DFT results

Q: What does DFT (PBEsol) give for Ga2AlBAs4 [P-42m]?
A: The calculated smallest direct gap is 0.915 eV.